r2SCAN+rVV10 predicts that half-Heusler BiPdCe has a vibrational free energy (50 K) of 17 meV/atom, a vibrational free energy (100 K) of 10 meV/atom, a vibrational free energy (200 K) of -19 meV/atom, a vibrational free energy (298 K) of -60 meV/atom, a vibrational free energy (600 K) of -230 meV/atom and a vibrational free energy (1000 K) of -515 meV/atom.
r²SCAN gives ZrFeSi [Pnma] a vibrational free energy (50 K) of 44 meV/atom, a vibrational free energy (100 K) of 43 meV/atom, a vibrational free energy (200 K) of 31 meV/atom, a vibrational free energy (298 K) of 9 meV/atom, a vibrational free energy (600 K) of -97 meV/atom and a vibrational free energy (1000 K) of -296 meV/atom.
r²SCAN gives Sr2BaF6 [No. 139] a vibrational free energy (50 K) of 37 meV/atom, a vibrational free energy (100 K) of 35 meV/atom, a vibrational free energy (200 K) of 20 meV/atom, a vibrational free energy (298 K) of -5 meV/atom, a vibrational free energy (600 K) of -124 meV/atom and a vibrational free energy (1000 K) of -341 meV/atom.
r²SCAN predicts that GeV4S8 [No. 216] has a vibrational free energy (50 K) of 46 meV/atom, a vibrational free energy (100 K) of 45 meV/atom, a vibrational free energy (200 K) of 33 meV/atom, a vibrational free energy (298 K) of 12 meV/atom, a vibrational free energy (600 K) of -91 meV/atom and a vibrational free energy (1000 K) of -287 meV/atom.
r²SCAN gives ZnNaHP2O7 [No. 2] a vibrational free energy (50 K) of 104 meV/atom, a vibrational free energy (100 K) of 102 meV/atom, a vibrational free energy (200 K) of 94 meV/atom, a vibrational free energy (298 K) of 80 meV/atom, a vibrational free energy (600 K) of 7 meV/atom and a vibrational free energy (1000 K) of -139 meV/atom.
r²SCAN predicts that Gd2CBr [No. 194] has a vibrational free energy (50 K) of 33 meV/atom, a vibrational free energy (100 K) of 28 meV/atom, a vibrational free energy (200 K) of 8 meV/atom, a vibrational free energy (298 K) of -23 meV/atom, a vibrational free energy (600 K) of -159 meV/atom and a vibrational free energy (1000 K) of -399 meV/atom.
r²SCAN predicts that In3Cs [No. 119] has a vibrational free energy (50 K) of 12 meV/atom, a vibrational free energy (100 K) of 2 meV/atom, a vibrational free energy (200 K) of -35 meV/atom, a vibrational free energy (298 K) of -84 meV/atom, a vibrational free energy (600 K) of -278 meV/atom and a vibrational free energy (1000 K) of -596 meV/atom.
r2SCAN+U gives CrIn2ZnO6 [No. 1] a vibrational free energy (50 K) of 64 meV/atom, a vibrational free energy (100 K) of 63 meV/atom, a vibrational free energy (200 K) of 54 meV/atom, a vibrational free energy (298 K) of 37 meV/atom, a vibrational free energy (600 K) of -50 meV/atom and a vibrational free energy (1000 K) of -221 meV/atom.
r2SCAN+U predicts that WScMg2O6 [No. 1] has a vibrational free energy (50 K) of 70 meV/atom, a vibrational free energy (100 K) of 70 meV/atom, a vibrational free energy (200 K) of 63 meV/atom, a vibrational free energy (298 K) of 49 meV/atom, a vibrational free energy (600 K) of -28 meV/atom and a vibrational free energy (1000 K) of -185 meV/atom.
r2SCAN+U gives Mn2VO7P [No. 8] a vibrational free energy (50 K) of 79 meV/atom, a vibrational free energy (100 K) of 77 meV/atom, a vibrational free energy (200 K) of 68 meV/atom, a vibrational free energy (298 K) of 52 meV/atom, a vibrational free energy (600 K) of -30 meV/atom and a vibrational free energy (1000 K) of -192 meV/atom.
r2SCAN+U gives NiK2O2 [No. 139] a vibrational free energy (50 K) of 43 meV/atom, a vibrational free energy (100 K) of 39 meV/atom, a vibrational free energy (200 K) of 22 meV/atom, a vibrational free energy (298 K) of -6 meV/atom, a vibrational free energy (600 K) of -132 meV/atom and a vibrational free energy (1000 K) of -356 meV/atom.
r2SCAN+rVV10 gives GdCsSiS4 [No. 19] a vibrational free energy (50 K) of 40 meV/atom, a vibrational free energy (100 K) of 35 meV/atom, a vibrational free energy (200 K) of 16 meV/atom, a vibrational free energy (298 K) of -13 meV/atom, a vibrational free energy (600 K) of -143 meV/atom and a vibrational free energy (1000 K) of -373 meV/atom.
r2SCAN+U gives bismuth nickel manganese oxide [No. 15] a vibrational free energy (50 K) of 58 meV/atom, a vibrational free energy (100 K) of 56 meV/atom, a vibrational free energy (200 K) of 45 meV/atom, a vibrational free energy (298 K) of 25 meV/atom, a vibrational free energy (600 K) of -71 meV/atom and a vibrational free energy (1000 K) of -256 meV/atom.
r²SCAN predicts that SnKPS4 [No. 14] has a vibrational free energy (50 K) of 38 meV/atom, a vibrational free energy (100 K) of 33 meV/atom, a vibrational free energy (200 K) of 12 meV/atom, a vibrational free energy (298 K) of -19 meV/atom, a vibrational free energy (600 K) of -155 meV/atom and a vibrational free energy (1000 K) of -393 meV/atom.
r2SCAN+rVV10 gives GeAsP [No. 4] a vibrational free energy (50 K) of 39 meV/atom, a vibrational free energy (100 K) of 36 meV/atom, a vibrational free energy (200 K) of 20 meV/atom, a vibrational free energy (298 K) of -6 meV/atom, a vibrational free energy (600 K) of -127 meV/atom and a vibrational free energy (1000 K) of -346 meV/atom.
r2SCAN+rVV10 predicts that AuPdF6 [No. 2] has a vibrational free energy (50 K) of 51 meV/atom, a vibrational free energy (100 K) of 48 meV/atom, a vibrational free energy (200 K) of 34 meV/atom, a vibrational free energy (298 K) of 11 meV/atom, a vibrational free energy (600 K) of -98 meV/atom and a vibrational free energy (1000 K) of -300 meV/atom.